[PBEsol] interstitial N at the metastable form of the coincidence interface of Si-terminated NiSi2(111) with N-terminated TiN(111), one solute atom per 0.88 nm², matched at 7:12 surface cells, rotated by 10.9°, TiN strained by -2.8% and -2.8% (remark: not checked against measurements; an idealized interface, with no sites tried inside the TiN; the clean interface may be only metastable): interstitial segregation energy from bulk NiSi2 at the lowest-energy segregation site (negative if exothermic) = -1.60 eV
[RPBE] interstitial O at the Σ3 (111)[1-10] symmetric tilt grain boundary in fluorite NiSi2, one solute atom per 0.88 nm² (remark: not checked against measurements): interstitial segregation energy from bulk NiSi2 at the lowest-energy segregation site (negative if exothermic) = -1.69 eV
[PBEsol] interfacial nitrogen interstitial in coincidence-matched NiSi2(111)/3C-SiC(111) with Si termination on both slabs, one solute atom per 1.13 nm², matched at 9:13 surface cells, rotated by 13.9°, SiC strained by 2.9% and 2.9% (remark: not checked against measurements; an idealized interface, with no sites tried inside the SiC): interstitial segregation energy from bulk NiSi2 at the lowest-energy segregation site (negative if exothermic) = -1.72 eV
[r2SCAN] interstitial C at the Si-terminated NiSi2(111)/Ta-terminated WC-type TaN(0001) coincidence interface, most stable interstitial site, one solute atom per 0.88 nm², matched at 7:12 surface cells, rotated by 10.9°, TaN strained by -1% and -1% (remark: not checked against measurements; an idealized interface, with no sites tried inside the TaN): segregation energy relative to an interstitial site in bulk NiSi2 (negative = favourable) = -2.72 eV
[r2SCAN] interstitial C at the metastable form of the coincidence interface of Si-terminated NiSi2(111) with O-terminated α-quartz SiO2(0001), most stable interstitial site, one solute atom per 0.88 nm², matched at 7:4 surface cells, rotated by 19.1°, SiO2 strained by 2.4% and 2.4% (remark: not checked against measurements; an idealized interface, with no sites tried inside the SiO2; the partner has distorted; the clean interface may be only metastable): segregation energy relative to an interstitial site in bulk NiSi2 (negative = favourable) = -2.59 eV